Q: What does PBEsol on r2SCAN+rVV10 geometries give for a free-standing (101) film of 5 cation layers cut from tetragonal (P42/nmc) Hf0.5Zr0.5O2 (indexed on a 3.6 × 3.6 × 5.2 Å cell, Hf and Zr in alternate planes, with 3 H2O taken up on each face per 45 Å² cell) (remark: the same calculation in r2SCAN+rVV10 missed its lab check; the bare film is only metastable; it may have no barrier to the lower form; only metastable)?
A: The energy change from the bare film (per H2O taken up, negative if favorable) is -1.204 eV.

Q: What does r2SCAN on r2SCAN+rVV10 geometries give for a substrate-free ZrO2 film 6 cation layers thick, cut parallel to the (110) plane of the tetragonal P42/nmc crystal (indexed on a 3.6 × 3.6 × 5.2 Å cell, with 2 HF taken up on each face per 26 Å² cell) (remark: not checked against measurements; the bare film is only metastable; it may have no barrier to the lower form; only metastable)?
A: The energy change from the bare film (per HF taken up, negative if favorable) is -2.441 eV.

Task: estimate the PBEsol on r2SCAN+rVV10 geometries result for an isolated slab with 6 metal-atom layers built from bulk ferroelectric Pca21 HfO2 in the (100) orientation (polar axis c, with 2 × (O added as a peroxide) on each face per 25 Å² cell) (remark: not checked against measurements; the bare film is only metastable).
Answer: energy change from the bare film (per O added as a peroxide, taking up O2, negative if favorable) 0.254 eV